Simulation summary

With PBE, we obtain for hexagonal Ag2 In1 Sn1 [No. 187] (-1.5% uniaxial strain parallel to [0001]) a mean atomic volume of 22.1 Å³ per atom.

With vdW-DF-cx, we obtain for cubic N8 Sn1 Zr5 [No. 216] a m_e* of 0.48 m_0.

With PBE, we obtain for monoclinic Ge1 Ni1 Pt1 Si1 [No. 4] a DOS within ~0.2 eV of E_F of 0.411 states/eV per atom.

Calculations on CsLaBi2O7 [P4/mmm] with SevenNet-l3i5 (machine-learned potential) (remark: without LO-TO splitting) yield a highest phonon wavenumber at q = 0 (without LO–TO splitting) of 635 cm^-1.

Calculations on TaNbP2 [P1] with PET-OMat-S (machine-learned potential) yield a mean atomic volume of 16.0 Å³ per atom.

Calculations on HfTiNi2Sn2 [Pmn21] (+1.5% biaxial strain in the (100) plane) with PET-MAD-S 1.6 (machine-learned potential) yield a mean atomic volume of 18.3 Å³ per atom.

With LDA, we obtain for a sheet of HfSSe (remark: doubtful) a VBM depth below vacuum of 5.78 eV.

With PBE, we obtain for monoclinic Co1 Ge1 Ni1 Si1 [No. 6] a formation enthalpy of -0.33 eV/atom.

Calculations on tetragonal Ge2 Nb1 O6 Zr1 [No. 123] with LDA yield a formation enthalpy of -2.23 eV/atom.

Calculations on MoNbS4 [P-6m2] with rev-vdW-DF2 yield a DOS within ~0.2 eV of E_F of 0.442 states/eV per atom.

With MACE-MPA-0+D3(BJ) (machine-learned potential), we obtain for orthorhombic lead(II) zirconate [No. 38] a formation enthalpy of -2.64 eV/atom.

With HSE06@PBE, we obtain for monoclinic As2 H1 K1 O6 [No. 14] a computed direct band gap of 4.585 eV.

With revPBE, we obtain for ZrGe2SiO8 [Cmmm] (-1.6% biaxial strain in the (001) plane) a strain energy E_s of 5.152 meV per atom and a mean in-plane stress (negative in compression) of -5.202 GPa.

With PET-OMat-S (machine-learned potential), we obtain for orthorhombic Cr3 Mo1 O12 [No. 65] a mean atomic volume of 13.1 Å³ per atom.

With MACE-MPA-0+D3(BJ) (machine-learned potential), we obtain for orthorhombic Cs1 Pt3 Rb1 S4 [No. 63] an arithmetic mean of the Voigt and Reuss shear moduli of 11.19 GPa, a VRH Young's modulus of 30.59 GPa, a highest Γ-point phonon frequency of the simulation cell of 363.9 cm^-1, an energy relative to the ordered Fmm2 structure of 0.084 meV per atom, a Poisson's ratio (Voigt–Reuss–Hill average) of 0.366 and a speed of sound (longitudinal, polycrystalline) of 2.733 km/s.

With PBE, we obtain for cubic gold [No. 225] a DOS within ~0.2 eV of E_F of 0.291 states/eV per atom, an average Fermi velocity of 13.30 10⁵ m/s, an arithmetic mean of the Voigt and Reuss shear moduli of 18.76 GPa, a VRH Young's modulus of 53.89 GPa, an elastic stiffness constant C11 of 155.7 GPa and an elastic stiffness constant C12 of 133.7 GPa. In the lab, it shows a shear modulus of 28 GPa (fcc, 293 K), a Young's modulus of 78.5 GPa (300 K), a C11 of 186 GPa (single crystal, 298 K, adiabatic) and a C12 of 163 GPa (fcc, 298 K).